We ran G0W0 with spin-orbit coupling on Na6ZnO4 (P63mc) and found that its theoretical electronic band gap is 4.17 eV.

When Ta₆Cu₄Ga₃ (Pnma) is calculated with DFT (r2SCAN), the spin polarization P of the electric current (P < 0 for minority spin) is 0.0 %, the minimum plasma energy ħω_p over all directions is 1.39 eV, the largest principal plasma frequency is 1.84 eV, the ρ × λ is 36.3 10⁻¹⁶ Ω m², the ρλ figure of merit along the optimum axis is 27.6 10⁻¹⁶ Ω m² and the resistivity times electron mean free path along the axis where the product is largest is 47.4 10⁻¹⁶ Ω m².

When RbCu₃Te₂ (C2/m) is calculated with hybrid DFT (HSE06), the theoretical electronic band gap is 1.15 eV.

We ran DFT (r2SCAN) on TlCaBr₃ (Cmcm) and found that its ρ is 4.90 g/cm³, its energy relative to competing phases is -30 meV per atom and its cohesive energy per atom is 3.43 eV per atom.